DFT results

According to transition-state theory on rev-vdW-DF2//r²SCAN+rVV10, the reaction [C4H9S]* + Hf(NMe2)4 → NMe2* + [C4H9S]Hf(NMe2)3 (Hf(NMe2)4 = tetrakis(dimethylamido)hafnium) at a full inhibitor layer of butanethiol (bound by BuSH → C4H9S* + ½ H2; 6.1 per nm²) on clean (110) surface of tungsten (1.48 nm² cell, gas at 10 Pa) (remark: not checked against measurements; an inhibitor lifts off the surface, over an unknown barrier; from a constrained structure, not a true saddle; the final products' energy is unknown; with estimated vibrations) has a log10(r$_{net}$ / s⁻¹) per site at 150 °C, competing reactions neglected of -101.5, a log10(r$_{net}$ / s⁻¹) per site at 250 °C, competing reactions neglected of -83.4 and a log10(r$_{net}$ / s⁻¹) per site at 350 °C, competing reactions neglected of -71.1.
According to transition-state theory on ωB97M-V//r²SCAN+rVV10, the reaction O-H* + Ru(tmm)(CO)3 → O-Ru(CO)3(tmm·H)* (Ru(tmm)(CO)3 = tricarbonyl(trimethylenemethane)ruthenium) at a full inhibitor layer of phenol (bound by phenol + OH* → C6H5O* + H2O; 4.1 per nm²), less one molecule per cell, on amorphous SiO$_2$ with 4.1 OH/nm² (1.45 nm² cell, gas at 10 Pa) (remark: not checked against measurements; from a constrained structure, not a true saddle; one patch of a glass that a learned potential made; the product can fall back, so it assumes a further step that takes 1 s; the slab has a lower form; with estimated vibrations) has a log10(r$_{net}$ / s⁻¹) per site at 150 °C, competing reactions neglected of -26.5, a log10(r$_{net}$ / s⁻¹) per site at 250 °C, competing reactions neglected of -24.2 and a log10(r$_{net}$ / s⁻¹) per site at 350 °C, competing reactions neglected of -22.6.
At the transition-state theory on HSE06-D3(BJ)//r²SCAN+rVV10 level, the reaction O-H* + Hf(NMe2)4 → O-Hf(NMe2)3* + HNMe2 (Hf(NMe2)4 = tetrakis(dimethylamido)hafnium) at a full inhibitor layer of (dimethylamino)trimethylsilane (bound by SiMe3(NMe2) + H* → SiC3H9* + C2H7N; 3.1 per nm²) on hydroxylated monoclinic HfO$_2$($\bar{1}$11) slab with a terminal OH density of 2.3 nm⁻² and a bridging OH density of 2.3 nm⁻² (1.31 nm² cell, gas at 10 Pa) (remark: not checked against measurements; from a constrained structure, not a true saddle; the final products' energy is unknown; with estimated vibrations) shows a log10(r$_{net}$ / s⁻¹) per site at 150 °C, competing reactions neglected of -54.6, a log10(r$_{net}$ / s⁻¹) per site at 250 °C, competing reactions neglected of -45.9 and a log10(r$_{net}$ / s⁻¹) per site at 350 °C, competing reactions neglected of -39.9.
According to transition-state theory on optB88-vdW//r²SCAN+rVV10, the reaction Mo(CO)6 → Mo(CO)5* + CO* at a full inhibitor layer of bis(dimethylamino)dimethylsilane (bound by SiMe2(NMe2)2 → SiC4H12N* + C2H6N*; 1.1 per nm²) on clean TiN(100) surface (1.78 nm² cell, gas at 10 Pa) (remark: not checked against measurements; no saddle was found; the product can fall back, so it assumes a further step that takes 1 s; the products lie above the transition state; with estimated vibrations) has a log10(r$_{net}$ / s⁻¹) per site at 150 °C, competing reactions neglected of -11.3, a log10(r$_{net}$ / s⁻¹) per site at 250 °C, competing reactions neglected of -12.1 and a log10(r$_{net}$ / s⁻¹) per site at 350 °C, competing reactions neglected of -12.7.